Formula  Symmetry  System  Functional  Remark  Calculated bandgap energy [eV]  experiment
Ga7PAs6  R3m, No. 160  -  DFT-r2SCAN  -  1.07  -
Sr2Nb2O7  Cmc21  -2.4% uniaxial strain along [001]  N12  -  2.63  unstrained Sr2Nb2O7 (layered perovskite, Cmc21): band gap 3.9 eV
Zn3Pb3S2Se4  P-3m1, No. 164  -  DFT-HSE06  doubtful: so small a gap may close between the k-points  0.04  -
NbHf2B4  Immm, No. 71  -  DFT-r2SCAN  -  0.00  -
GaSiP  R3m  -  HSEsol  -  1.57  -
Ag2GeO3  Cc, No. 9  -  TASK  -  1.48  Ag2GeO3 (phase not stated): band gap 1.8 eV
Ag5CuAs2S8  C2, No. 5  -  DFT-HSE06  -  1.62  -
monoclinic CaGe2O5  -  +1.2% biaxial strain parallel to (100)  DFT-HSE06  -  4.33  -
VFeAs2  Pmc21  -  PBEsol+DMFT  -  0.00  -
Lu2Sc3GaN6  Pm  -  DFT-HSE06  -  1.27  -
Ag4AuPdLa2  P1, No. 1  -  DFT-HSE06  -  0.00  -
KSmSe2  R-3m  -  DFT-HSE06  -  0.00  -
Al6AsSb5  Pmm2  -  DFT-r2SCAN  -  1.17  -
Y2Pt2Co  Immm  at 15 GPa  DFT (LDA)  -  0.00  -
SnTeS4  P-1  -1% biaxial strain in the (100) plane  revM11  -  5.87  -
WMoZrO8  Cm, No. 8  +1.5% uniaxial deformation along [010], cell otherwise fixed  DFT-HSE06  -  4.17  -
TlInF6  R-3, No. 148  -  DD-r2SCANH  -  7.02  -
Al2MoTi3  P-3m1, No. 164  -  DFT-HSE06  -  0.00  -
CsPbInCl6  P312  -0.75% biaxial strain in the (0001) plane  mTASK  -  5.05  -
Hf2Ru2SiGe3  Amm2  -  HSE12s+SOC  -  0.00  -
TeOBr4  I4/m  on the lattice of WOBr4  r2SCAN+rVV10  -  0.40  -
Cu2ZrTe3  Imm2  -  DFT-HSE06  -  1.13  -
W3Zr2Nb3  Immm, No. 71  sheared by +1.2% between the [100] and [001] axes  DFT-HSE06  -  0.00  -
AuLuSi  P-6m2, No. 187  uniaxial strain ε = +2.25% along [0001]  DFT-PBEsol  -  0.00  -